{"formula": "ZnTi2N MAX phase", "xc": "r2SCAN", "E_form [eV/atom]": -1.13}